Calculated properties

| Crystal | Case | Functional | Remark | Lattice thermal conductivity at 300 K (free paths limited by boundaries to 20 nm) [W/(m K)] | Lattice thermal conductivity at 300 K (free paths limited by boundaries to 100 nm) [W/(m K)] | Lattice thermal conductivity at 300 K (free paths limited by boundaries to 1000 nm) [W/(m K)] |
|---|---|---|---|---|---|---|
| 2H-AlN | point defect Br_N, charge +2, no free-carrier scattering, 1e20 defects/cm³, averaged over directions | HSE06 (partly with r²SCAN force constants) + T-matrix and Boltzmann transport | the same calculation in r2SCAN missed its lab check on dopants that give free carriers; the defect's scattering is probably a little low | 25.9 | 48.7 | 75.2 |